BaMg in #51 was studied in DFT-PBEsol, where its elastic Debye temperature θ_D equals 168.9 K.